Compound & Symmetry & Functional & Result \\
\hline
SrLa2MgRu & P4/mmm & r2SCAN & imaginary part of the interband dielectric function at 0.5 eV 65; imaginary part of the interband dielectric function at 0.75 eV 50; imaginary part of the interband dielectric function at 1 eV 33; imaginary part of the interband dielectric function at 1.25 eV 26; imaginary part of the interband dielectric function at 1.5 eV 20; imaginary part of the interband dielectric function at 2 eV 13 \\
Y₂MgRu₂ & C2/c & r2SCAN & DOS(EF) 0.66 per eV per atom \\